Calculated properties

We ran DFT (r2SCAN) on Sc at the Cu position (Sc$_{Cu}$) in wurtz-stannite MgCu$_2$SiS$_4$ (1 out of 8) and found that its net spin moment of the cell is 1.983 μB and its largest spin moment on one atom is 0.657 μB.
When the LaCO (010) surface (space group #12) (d$_{slab}$ = 7.9 Å) is calculated with HSE06@PBE, the electron affinity is 0.94 eV.